Computed values

CdGaI3 (R-3, rhombohedral) by r2SCAN+rVV10 → volume 36.5 Å³/atom